formula & symmetry & functional & result \\
\hline
Y3MgCo & P-1 & DFT (r2SCAN) & max. atomic-sphere spin moment m_s 1.28 μ_B \\
La3Al2VO9 & C2/m & r2SCAN+U & max. atomic-sphere spin moment m_s 1.45 μ_B \\
iron antimonate (FeSbO4) & Cmmm & r2SCAN+U & max. atomic-sphere spin moment m_s 4.03 μ_B \\
Mn4Sb3Te & P-6m2 & DFT (r2SCAN) & max. atomic-sphere spin moment m_s 4.22 μ_B; energy difference E_non-AM − E_AM between the most stable non-altermagnetic and altermagnetic orders -81 meV per magnetic atom \\
Mn3Al2Ge & Cmmm & DFT (r2SCAN) & max. atomic-sphere spin moment m_s 3.24 μ_B \\
KVS2 & C2/c & r2SCAN+rVV10 & max. atomic-sphere spin moment m_s 1.41 μ_B \\
Cu2PdF8 & C2/m & r2SCAN+U+rVV10 & max. atomic-sphere spin moment m_s 0.77 μ_B \\
Ba2La2NiTe2O12 & R-3 & r2SCAN+U & max. atomic-sphere spin moment m_s 1.71 μ_B \\
Ba3LaAl2O8 & P2/c & DFT (r2SCAN) & max. atomic-sphere spin moment m_s 0.40 μ_B \\
Cu2MnSb & P4/mmm & DFT (r2SCAN) & max. atomic-sphere spin moment m_s 3.88 μ_B \\
Sr2ScWO6 & R-3 & r2SCAN+U & max. atomic-sphere spin moment m_s 0.43 μ_B \\
Na3Li3MnI8 & R-3m & r2SCAN+U+rVV10 & max. atomic-sphere spin moment m_s 4.65 μ_B \\
Ba2CoTeO6 & C2/m & r2SCAN+U & max. atomic-sphere spin moment m_s 2.64 μ_B \\
Nb2Co6B & Fm-3m & DFT (r2SCAN) & max. atomic-sphere spin moment m_s 0.67 μ_B \\
CrFeRh & I4mm & DFT (r2SCAN) & max. atomic-sphere spin moment m_s 3.12 μ_B \\
Na3Cr3TiO8 & R-3m & r2SCAN+U & max. atomic-sphere spin moment m_s 2.45 μ_B \\